RhPt (space group Pmmn, #59) was studied in r²SCAN, where its unsigned on-site spin magnetic moment (Rh, w/ SOC) equals 0.00 μB and its total spin magnetic moment with spin-orbit coupling equals 0.00 μB per formula unit.
Within r2SCAN+rVV10, CsKPuCl6 (space group P-31c, #163) is found to have an unsigned on-site spin magnetic moment (Pu, w/ SOC) of 3.67 μB and a total spin magnetic moment with spin-orbit coupling of 3.86 μB per formula unit.